Calculated properties

Task: estimate the r2SCAN result for InScY2S6 [R3].
Answer: mean force-constant self-term for Y 130 N/m, mean force-constant self-term for Sc 120 N/m, mean force-constant self-term for In 105 N/m and mean force-constant self-term for S 107 N/m

Task: estimate the r2SCAN+rVV10 result for CoTmCsS3 [Cmcm].
Answer: mean force-constant self-term for Cs 33 N/m, mean force-constant self-term for Tm 143 N/m, mean force-constant self-term for Co 139 N/m and mean force-constant self-term for S 119 N/m

Q: What does r2SCAN give for Mg2ScTaO6 [R3]?
A: The mean force-constant self-term for Mg is 165 N/m, the mean force-constant self-term for Sc is 267 N/m, the mean force-constant self-term for Ta is 532 N/m and the mean force-constant self-term for O is 219 N/m.

Q: What does r2SCAN+rVV10 give for SnRbCsTeS2 [C2/m]?
A: The mean force-constant self-term for Cs is 24 N/m, the mean force-constant self-term for Rb is 26 N/m, the mean force-constant self-term for Sn is 215 N/m, the mean force-constant self-term for Te is 75 N/m and the mean force-constant self-term for S is 98 N/m.

Q: What does r2SCAN give for pyrochlore gadolinium hafnate?
A: The mean force-constant self-term for Gd is 165 N/m, the mean force-constant self-term for Hf is 369 N/m and the mean force-constant self-term for O is 195 N/m.

Task: estimate the r2SCAN+U result for VTaTiO6 [P42nm].
Answer: mean force-constant self-term for Ti 280 N/m, mean force-constant self-term for Ta 406 N/m, mean force-constant self-term for V 286 N/m and mean force-constant self-term for O 212 N/m

Q: What does r2SCAN give for PdK2C2 [P-3m1]?
A: The mean force-constant self-term for K is 30 N/m, the mean force-constant self-term for Pd is 170 N/m and the mean force-constant self-term for C is 494 N/m.

Q: What does r2SCAN give for BeMgSi2As4 [I-4]?
A: The mean force-constant self-term for Mg is 122 N/m, the mean force-constant self-term for Be is 98 N/m, the mean force-constant self-term for Si is 208 N/m and the mean force-constant self-term for As is 175 N/m.

Task: estimate the r2SCAN+U result for Li2MnF6 (lithium hexafluoromanganate(IV)) [P-3m1].
Answer: mean force-constant self-term for Li 52 N/m, mean force-constant self-term for Mn 656 N/m and mean force-constant self-term for F 152 N/m

Q: What does r2SCAN+U+rVV10 give for Mn4SiO7TeBr2 [P21/m]?
A: The mean force-constant self-term for Mn is 136 N/m, the mean force-constant self-term for Si is 699 N/m, the mean force-constant self-term for O is 244 N/m, the mean force-constant self-term for Te is 413 N/m and the mean force-constant self-term for Br is 57 N/m.

Q: What does r2SCAN give for RuFeTe4 [P2/m]?
A: The mean force-constant self-term for Fe is 188 N/m, the mean force-constant self-term for Ru is 241 N/m and the mean force-constant self-term for Te is 176 N/m.

Task: estimate the r2SCAN+U result for Mn2Sr2O5 [Pbam].
Answer: mean force-constant self-term for Sr 119 N/m, mean force-constant self-term for Mn 327 N/m and mean force-constant self-term for O 168 N/m